crystal, case, theory, remark, result
clean W(110) surface, "reaction Mo(C6H6)2 → C12H11Mo* + H* (by C-H scission) at a full inhibitor layer of (dimethylamino)trimethylsilane (bound by SiMe3(NMe2) → SiC5H14N* + ½ H2; 2.0 per nm²), less one molecule per cell,, in-plane cell area 1.48 nm²", optB88-vdW//r2SCAN+rVV10, not checked against measurements; a structure isn't fully relaxed, "energy of the transition state with respect to the separated reactants -2.66 eV; ETS(inhibited) − ETS(uninhibited), each at its best site 0.20 eV; reaction energy with the products still adsorbed, referenced to the separated reactants -3.22 eV"
amorphous InGaZnO4 (cooled at 3 K/ps), "O atom (bonded to 3 In at 2.12 to 2.23 Å), defect-free, quenched sample 2", r2SCAN with semicore states, such values missed their lab check; a learned potential made the glass, NQCC C_Q for ¹⁷O 4.50 MHz
the gas-phase dissociation GeO(OH)2 → GeO(OH) + OH, -, PBE0-D3(BJ)//ωB97X-D3(BJ), not checked against measurements, bond dissociation energy at 0 K 3.73 eV
rs-Al0.67Sc0.33N with 6.25% Hf and 2.08% charge-compensating vacancies on the cation sites, "fully relaxed Al28Sc16Hf3N48 supercell, one special quasi-random structure", r2SCAN+rVV10, -, average Bader charge per Al atom 2.52 e; average Bader charge per Sc atom 1.89 e; average Bader charge per Hf atom 2.38 e; average Bader charge per N atom -2.25 e